Simulation summary

PBE predicts that niobium-site tin (Sn_Nb) in tetragonal lanthanum niobate [#88] (1 in every 4 substituted) has a total spin moment ms of the cell of 1 μ_B and a largest local magnetic moment (spin contribution) of 0.111 μ_B.
PBE gives a neutral sodium vacancy (V_Na) (site 2 of 2) in monoclinic Na2MgSiO4 [#7] (32 atoms per supercell) a total spin moment ms of the cell of 1 μ_B and a largest local magnetic moment (spin contribution) of 0.123 μ_B.
PBE predicts that Bi substituting for Nb (next to 3 C and 2 N) in Nb3VC2N2 [P-6m2] (16.7% Bi) (remark: doubtful) has a total spin moment ms of the cell of 0.590 μ_B and a largest local magnetic moment (spin contribution) of 0.442 μ_B.
r2SCAN gives selenium-site iodine (I_Se) (site 1 of 3) in a sheet of antimony triselenide (16.7% I-doped) a total spin moment ms of the cell of 1 μ_B and a largest local magnetic moment (spin contribution) of 0.321 μ_B.